Formula & Space group & System & Theory & Remark & Result \\
\hline
Ir$_2$Au$_3$ & No. 71 & - & LDA & - & theoretical band gap 0.00 eV \\
rhombohedral BiAlO3 & R3c & - & PBEsol & - & mean electron effective mass 0.40 m_e \\
VS$_2$ (vanadium disulfide) & - & two-dimensional structure, two monolayers stacked with a 180° twist, sulfur above vanadium & PBEsol & - & work function 6.09 eV \\
BeSiCS & - & two-dimensional structure & r2SCAN & doubtful & ionization energy 5.01 eV \\
CaMgCd$_2$Cl$_8$ & No. 10 & superlattice, 1/1 stacking & PBE+D3(BJ) & - & mean distance from Mg to its 6 nearest neighbours 2.550 Å; mean distance from Ca to its 6 nearest neighbours 2.705 Å \\
BiSbSeTe$_2$ & - & two-dimensional structure, 2L, parallel, top-layer Te over bottom-layer Sb & PBEsol+D3 & doubtful & ionization energy 5.03 eV \\
AlIn$_2$GaN$_4$ & No. 6 & superlattice, 2/2 stacking & LDA (VWN) & - & theoretical band gap 0.74 eV \\
Sn4TeSSe2 & P4/mmm & 2 + 2 superlattice & PBE & - & formation energy -0.36 eV/atom \\